Simulation summary

With r2SCAN, we obtain for monoclinic Fe$_2$Mn$_9$N$_8$ (C2/m, no. 12) a nearest neighbours (Fe–N) of 1.96 Å and a nearest neighbours (Mn–N) of 1.98 Å.
Calculations on Sc2HfCuAu2Zn3 (Amm2) with r2SCAN yield a nearest neighbours (Cu–Zn) of 2.49 Å, a nearest neighbours (Au–Zn) of 2.72 Å, a nearest neighbours (Hf–Au) of 2.80 Å and a nearest neighbours (Sc–Au) of 2.81 Å.
With r2SCAN, we obtain for trigonal Mo$_3$V$_2$W$_4$ (P$\bar{3}$m1, no. 164) a nearest neighbours (W–Mo) of 2.69 Å and a nearest neighbours (V–W) of 2.70 Å.
Calculations on orthorhombic CsF$_{10}$Sc$_3$ (Pmma, no. 51) with r2SCAN yield a nearest neighbours (Sc–F) of 2.01 Å and a nearest neighbours (Cs–F) of 3.00 Å.
With r2SCAN, we obtain for Ca3Cm2Sb3O14 (P-1) a nearest neighbours (Sb–O) of 1.95 Å, a nearest neighbours (Cm–O) of 2.14 Å and a nearest neighbours (Ca–O) of 2.26 Å.
Calculations on tetragonal B$_2$Co$_5$Sc$_2$W (P4/mbm, no. 127) with r2SCAN yield a nearest neighbours (Co–B) of 2.07 Å, a nearest neighbours (W–Co) of 2.54 Å and a nearest neighbours (Sc–B) of 2.58 Å.
With r²SCAN+U, we obtain for trigonal BaF$_9$Mn$_2$Tl$_3$ (P$\bar{3}$m1, no. 164) a nearest neighbours (Mn–F) of 2.05 Å, a nearest neighbours (Ba–F) of 2.56 Å and a nearest neighbours (Tl–F) of 2.76 Å.
Calculations on La4CuMn3O12 (P-1) with r²SCAN+U yield a nearest neighbours (Mn–O) of 1.92 Å, a nearest neighbours (Cu–O) of 2.04 Å and a nearest neighbours (La–O) of 2.41 Å.
With r²SCAN+rVV10, we obtain for Sb2Se (Cmm2) a nearest neighbours (Sb–Se) of 2.71 Å and a nearest neighbours (Sb–Sb) of 2.95 Å.
Calculations on tetragonal CHf$_2$InZr (P4/mmm, no. 123) with r2SCAN yield a nearest neighbours (Hf–C) of 2.25 Å, a nearest neighbours (Zr–C) of 2.29 Å and a nearest neighbours (Zr–In) of 3.18 Å.
With r²SCAN+rVV10, we obtain for tetragonal Ag$_3$Ba$_2$Bi$_4$In (P$\bar{4}$m2, no. 115) a nearest neighbours (Ag–Bi) of 2.80 Å, a nearest neighbours (In–Bi) of 3.00 Å and a nearest neighbours (Ba–Bi) of 3.82 Å.
Calculations on monoclinic AlSe$_3$Y (Cm, no. 8) with r²SCAN+rVV10 yield a nearest neighbours (Al–Se) of 2.34 Å and a nearest neighbours (Y–Se) of 2.80 Å.
Calculations on orthorhombic AuCoCs$_2$I$_6$ (Fmmm, no. 69) with r²SCAN+U+rVV10 yield a nearest neighbours (Co–I) of 2.60 Å, a nearest neighbours (Au–I) of 2.66 Å and a nearest neighbours (Cs–I) of 4.08 Å.
With r2SCAN, we obtain for trigonal BaO$_6$PdRh (P312, no. 149) a nearest neighbours (Rh–O) of 1.93 Å, a nearest neighbours (Pd–O) of 1.98 Å and a nearest neighbours (Ba–O) of 2.66 Å.
Calculations on hexagonal Ir$_{12}$Mg$_2$P$_7$ (P$\bar{6}$, no. 174) with r2SCAN yield a nearest neighbours (Ir–P) of 2.23 Å, a nearest neighbours (Mg–Ir) of 2.95 Å and a nearest neighbours (Mg–P) of 2.95 Å.
With r²SCAN+rVV10, we obtain for monoclinic AgBaInSe$_3$ (P2$_1$/m, no. 11) a nearest neighbours (Ag–Se) of 2.65 Å, a nearest neighbours (In–Se) of 2.67 Å and a nearest neighbours (Ba–Se) of 3.26 Å.
With r2SCAN, we obtain for Ba$_4$Cu$_3$Si$_{20}$ clathrate a nearest neighbours (Cu–Si) of 2.37 Å, a nearest neighbours (Si–Si) of 2.37 Å and a nearest neighbours (Ba–Si) of 3.29 Å.
With r²SCAN+rVV10, we obtain for orthorhombic C$_6$H$_{12}$Cl$_2$GeSe$_2$ (Cmc2$_1$, no. 36) a nearest neighbours (C–H) of 1.09 Å, a nearest neighbours (C–Se) of 1.97 Å and a nearest neighbours (Ge–Cl) of 2.30 Å.
Calculations on tetragonal Ba$_3$S$_7$Ti$_2$ (I4/mmm, no. 139) with r2SCAN yield a nearest neighbours (Ti–S) of 2.40 Å and a nearest neighbours (Ba–S) of 3.16 Å.
With r2SCAN, we obtain for Mg8Ir2Bi (Cm) a nearest neighbours (Mg–Ir) of 2.68 Å, a nearest neighbours (Mg–Mg) of 2.76 Å and a nearest neighbours (Mg–Bi) of 2.88 Å.
With r²SCAN+rVV10, we obtain for monoclinic thallium gallium diselenide (C2/c, no. 15) a nearest neighbours (Ga–Se) of 2.39 Å and a nearest neighbours (Tl–Se) of 3.28 Å.
With r²SCAN+rVV10, we obtain for hexagonal AsAu$_2$SbSr$_2$ (P$\bar{6}$m2, no. 187) a nearest neighbours (Au–As) of 2.65 Å, a nearest neighbours (Au–Sb) of 2.65 Å and a nearest neighbours (Sr–As) of 3.36 Å.
With r2SCAN, we obtain for cubic RhZr (Pm$\bar{3}$m, no. 221) a nearest neighbours (Zr–Rh) of 2.84 Å.
With r2SCAN, we obtain for triclinic Rh$_2$Sr$_{13}$ (P$\bar{1}$, no. 2) a nearest neighbours (Sr–Rh) of 2.92 Å and a nearest neighbours (Sr–Sr) of 4.11 Å.